According to r2SCAN+rVV10, the cesium lead zinc sulfide Cs2PbZn2S4 (C2/m, No. 12) has a calculated least direct gap of 2.12 eV and a calculated band gap with spin-orbit coupling of 1.66 eV.